Calculated properties

crystal; symmetry; system; method; result
InS; No. 194; 2D sheet, 2-layer stack; PBE+D3(BJ); cleaving energy 0.30 J/m^2
Au3Cu; P4/mmm; In substituting for Au (site 1 of 2), under +1.5% of biaxial strain in the (001) plane, 1 in 24; DFT (PBE); DOS within ~0.4 eV of E_F 0.302 states/eV per atom
Mg2ZrO4; No. 122; N-on-O substitution, 12.5% N doping; r2SCAN meta-GGA; "lattice parameter a 7.327 angstrom; cell length c 7.245 angstrom; ⟨d⟩ from the doped site to its 3 NNs 2.055 angstrom; volume change per atom 2.500 %"
SnGeO4; Cmmm; -; DFT (PBEsol); average volume per atom 10.8 A^3/atom
Ga2Se3(0001) surface; No. 178; slab thickness = 16.0 Å; PBE+D4; electron affinity 4.79 eV
Al6As5P; No. 157; -; SevenNet-l3i5 (machine-learned potential); formation enthalpy -0.52 eV per atom
Sb4SSe5; -; neutral Se-site vacancy (site 2 of 3) in a sheet, 20-atom supercell; HSE06 hybrid DFT; IP 5.03 eV
GaAlN2; No. 26; -; DFT (PBEsol); average volume per atom 10.9 A^3/atom
thenardite-type Ag2SO4(001) surface; -; slab thickness = 6.1 Å; LAK; electron affinity 4.74 eV
GeSi2N4; No. 74; neutral H in an interstitial position, 28-atom supercell; DFT-LDA; "calculated width of the largest electronic gap close to E_F 1.726 eV; calculated occupied-unoccupied gap 0.000 eV"
Ag5CuSn2; No. 6; Cd-on-Sn substitution (site 4 of 4), 25% Cd doping; DFT (PBEsol); DOS within ~0.4 eV of E_F 0.292 states/eV per atom
Mo4Se3Te5; No. 6; -; DFT-LDA; formation enthalpy -0.30 eV per atom
chalcopyrite CdGeAs2(110) surface; -; slab thickness = 16.8 Å; r2SCAN+D3(BJ)-ATM; IP 5.19 eV
SrCdGeTe4; P-42m; (100) surface, 21.0 Å film; DFT (PBE); electron affinity 5.07 eV
LiZrNbCu(010) surface; No. 25; slab thickness = 10.9 Å; MACE-MPA-0 (machine-learned potential); surface formation energy 1.21 J/m^2
Cs2KRbS6; Cm; -; DFT (PBEsol); electron effective mass 0.68 m0